Computed values

crystal; space group; functional; atomic volume [Å³/atom]
LiMgF3; No. 167; r2SCAN0; 10.0